PBEsol on rescaled r2SCAN geometries run on TiAlN₂ [#141], S bound to the N vacancy, S next to 3 Al and 3 Ti and 2 N (remark: not checked against measurements; the small cell strains the interstitial, raising its energy) finished: Eb of interstitial S to the vacancy (no ZPE, Eb > 0 for attraction) = 6.03 eV, energy released when the vacancy captures an interstitial S atom (positive if exothermic, with r²SCAN zero-point correction) = 6.03 eV
r2SCAN+rVV10 on rescaled r2SCAN geometries run on CoSi [#198], S bound to the Co vacancy, S next to 3 Co and 5 Si (remark: not checked against measurements; the small cell strains the interstitial, raising its energy) finished: Eb of interstitial S to the vacancy (no ZPE, Eb > 0 for attraction) = 3.29 eV, energy released when the vacancy captures an interstitial S atom (positive if exothermic, with r²SCAN zero-point correction) = 3.32 eV
PBEsol on rescaled r2SCAN geometries run on Ni₃Si [#221], S bound to the Ni vacancy, S next to 11 Ni and 1 Si, one Si atom moved from its own site to a site of Ni (remark: not checked against measurements; the small cell strains the interstitial, raising its energy) finished: Eb of interstitial S to the vacancy (no ZPE, Eb > 0 for attraction) = 3.64 eV, energy released when the vacancy captures an interstitial S atom (positive if exothermic, with r²SCAN zero-point correction) = 3.67 eV